Simulation summary

r2SCAN meta-GGA predicts that InSbTe2 in R3m, rhombohedral has a magnetization M of 0.0 μ_B/atom.

r2SCAN+rVV10 predicts that Cd3TeSe2 in Cc, monoclinic has a ρ of 5.68 g/cm³, a ΔE vs. competing phases of 7 meV/atom and an E_coh of 2.63 eV atom⁻¹.

r2SCAN meta-GGA predicts that calcium-ferrite-type Cr2CaO4 has a ρ of 4.84 g/cm³, a ΔE vs. competing phases of -67 meV/atom and an E_coh of 5.64 eV atom⁻¹. Experimentally, it has a density of 4.87 g/cm³ (β).

Slack's formula on r2SCAN's elastic constants predicts that Sc2TeO6 in P4_2/mnm, tetragonal has a lattice thermal conductivity at 300 K from the Slack model of 11.0 W m⁻¹ K⁻¹.